Computed values

low-density non-crystalline InGaZnO4 (mass density 4.75 g/cm³), O atom (bonded to 1 In and 2 Zn; 3.92 Å from the defect) at an O vacancy (charge 0; the missing O was bonded to 2 In and 1 Zn; nearest metals Zn at 1.6 Å, In at 1.9 Å, In at 2.5 Å, Ga at 3.0 Å and Ga at 3.5 Å)
functional: r2SCAN meta-GGA
remark: such values missed their lab check; a learned potential made the glass
quadrupole coupling C_Q of ¹⁷O: 5.43 MHz
field-gradient asymmetry η: 0.12